MgY$_{3}$O (#221) / DFT-r2SCAN / V/N 22.6 Å3/atom
TaW$_{2}$Mo (#71) / r2SCAN+D3(BJ)-ATM+SOC / V/N 16.2 Å3/atom
SrCaMgTe$_{3}$ (#15) / PET-OMat-S (machine-learned potential) / V/N 32.5 Å3/atom
ordered AgAlSeTe$_{0.5}$S$_{0.5}$ (#1), external pressure of 4 GPa / MACE-MPA-0 (machine-learned potential) / V/N 23.7 Å3/atom
AuS$_{2}$Cl (#20) / vdW-DF3-opt2 / V/N 24.4 Å3/atom
Hg2Br3I (Cm) / rVV10 / V/N 33.8 Å3/atom
LiCo$_{2}$Si (#225) / DFT-r2SCAN / V/N 9.9 Å3/atom
ordered Mg$_{0.5}$Cd$_{0.5}$Te$_{0.5}$S$_{0.5}$ (#6) / DFT-r2SCAN / V/N 29.4 Å3/atom